1. trigonal Ti<sub>5</sub>Mo<sub>4</sub> intermetallic [P-3m1]: PET-OMat-S (machine-learned potential) B<sub>0</sub> 149 GPa
2. PtGe6S2Se5 [C2/m]: PBEsol average nearest-neighbor distance at the 6-coordinate Pt site 2.688 Å
3. tetragonal Pt<sub>4</sub>NiHg intermetallic [P4/mmm]: r2SCAN lowest zone-center optical phonon frequency (negative if imaginary) 49.89 cm⁻¹
4. monoclinic Bi<sub>3</sub>SbS<sub>3</sub> [P2<sub>1</sub>/m]: WC (remark: doubtful: it includes the strain energy of another functional's geometry) E<sub>form</sub> -0.21 eV/atom
5. cubic manganese rhodium cobalt silicide MnRhCoSi [F-43m], under biaxial strain of -2% in the (001) plane: PBEsol ρ 8.634 g cm⁻³, average nearest-neighbor distance ⟨d<sub>NN</sub>⟩ 2.483 Å, minimum first-shell distance around Si 2.483 Å, longest Si–X distance (X = first-shell neighbor) 2.483 Å, ε<sub>zz</sub> (z normal to the (001) plane) 2.611 %
6. Zr2FeAs2 [P63/mmc]: SevenNet-l3i5 (machine-learned potential) (remark: doubtful: it relaxed to a cell whose proportions differ from the given one's by over 8%) lowest zone-center optical phonon frequency (negative if imaginary) -61.45 cm⁻¹
7. tetragonal BaLaSe<sub>2</sub>F [P4/nmm]: MN15 calculated direct band gap 2.291 eV
8. tetragonal Cs<sub>2</sub>ZrClBr<sub>5</sub> [I4mm]: r2SCAN mean atomic volume 36.2 Å³/atom
9. trigonal NbTi<sub>2</sub>SSe<sub>5</sub> [P3m1]: r2SCAN average DOS within approximately ±0.2 eV of the Fermi level 0.393 states/eV per atom
10. Sc2GaF9 [P-3m1], -2.4% uniaxial strain along [0001]: PBEsol mean atomic volume 15.2 Å³/atom
11. tetragonal Ru<sub>6</sub>CoNi<sub>3</sub> intermetallic [P4mm], under biaxial strain of -1.2% in the (001) plane: PBEsol average DOS within approximately ±0.2 eV of the Fermi level 1.340 states/eV per atom, degree of spin polarisation around E<sub>F</sub> -4.43 %, strain energy 4.614 meV/atom, mean in-plane stress (negative in compression) -5.162 GPa
12. monoclinic Ag<sub>2</sub>Cu<sub>3</sub>PdSn<sub>2</sub> intermetallic [Pm]: r2SCAN calculated bandgap energy 0.00 eV
13. cubic lutetium palladium boride LuPd<sub>3</sub>B [Pm-3m]: HISS average DOS within approximately ±0.2 eV of the Fermi level 0.404 states/eV per atom
14. tetragonal Hg<sub>5</sub>S<sub>2</sub>Te<sub>3</sub> [I-4m2], [001], [110] shear strain component = +1.12%: PBEsol strain energy 0.187 meV/atom, shear stress σ<sub>s</sub> 0.175 GPa
15. Ta2SnTe4 [Imm2], on the lattice of Ta2SnSe4: r2SCAN calculated bandgap energy 0.00 eV
16. rhombohedral BiOF [R-3m], [1-100], [0001] shear strain component = +3%: r2SCAN+D3(BJ) (remark: doubtful) directionally averaged hole effective mass (harmonic mean) 1.665 m_e
17. hexagonal HfPdBi intermetallic [P-62m]: PBEsol average DOS within approximately ±0.2 eV of the Fermi level 0.751 states/eV per atom
18. orthorhombic MgAg<sub>2</sub>GeSe<sub>4</sub> [Ama2]: r2SCAN mean atomic volume 25.8 Å³/atom
19. Lu2NBi [P4/nmm], at 8 GPa: SOGGA calculated bandgap energy 0.00 eV
20. NbS [I41md]: r2SCAN elastic stiffness c13 124.0 GPa, elastic stiffness c33 279.5 GPa, elastic stiffness c44 101.0 GPa, Poisson's ratio (Hill) 0.271, longitudinal sound speed in the polycrystalline material 6.991 km/s, aggregate shear-wave velocity V<sub>S</sub> 3.916 km/s
21. TaTiMn [Imma]: r2SCAN average DOS within approximately ±0.2 eV of the Fermi level 0.632 states/eV per atom
22. tetragonal CsHBr<sub>2</sub> [I4/mcm]: DD-RSH-CAM calculated direct band gap 7.442 eV
23. orthorhombic TaNbAl<sub>6</sub> intermetallic [Cmmm]: LDA (remark: doubtful: it includes the strain energy of another functional's geometry) E<sub>form</sub> -0.39 eV/atom
24. orthorhombic Mg<sub>3</sub>InSn<sub>4</sub> intermetallic [Pmmm]: PBEsol mean atomic volume 23.9 Å³/atom
25. Fe3Co3Ni4 [P3m1]: MACE-MPA-0 (machine-learned potential) mean atomic volume 11.3 Å³/atom
26. trigonal gallium bromide GaBr<sub>2</sub> [P-3m1]: r2SCAN+rVV10 ρ 4.801 g cm⁻³, average nearest-neighbor distance ⟨d<sub>NN</sub>⟩ 2.736 Å, unit-cell parameter a 3.806 Å, c 6.330 Å, minimum distance from Ga to any other atom 2.736 Å; vs expt.: GaBr2 (phase not stated): density 3.471 g/cm³
27. tetragonal AlCrRh<sub>4</sub>Ga<sub>2</sub> intermetallic [P4/mmm], at 6 GPa: PBEsol+DMFT long-time d-shell moment in the paramagnet (maximum over sites) 3.415 μ_B, max. d-shell μ<sub>inst</sub> 3.652 μ_B
28. tetragonal cerium cobalt nickel phosphide CeCoNiP<sub>2</sub> [P4/nmm]: PBEsol calculated bandgap energy 0.00 eV
29. monoclinic Pb<sub>2</sub>GeF<sub>8</sub> [C2/m]: evGW0@r2SCAN calculated direct band gap 7.929 eV
30. rhombohedral strontium calcium nickel sulfide Sr<sub>3</sub>Ca<sub>5</sub>Ni<sub>2</sub>S<sub>12</sub> [R32], under biaxial strain of -2.4% in the (11-20) plane: r2SCANh calculated bandgap energy 0.91 eV
31. monoclinic KAuTeSe<sub>2</sub> [C2/c]: PBEsol mean atomic volume 28.7 Å³/atom
32. monoclinic indium vanadium fluoride In<sub>2</sub>VF<sub>6</sub> [C2/m], spin polarisation off: PBEsol unit-cell parameter a 6.571 Å, b lattice parameter 7.429 Å, c 6.516 Å, ρ 4.453 g cm⁻³, average nearest-neighbor distance ⟨d<sub>NN</sub>⟩ 1.990 Å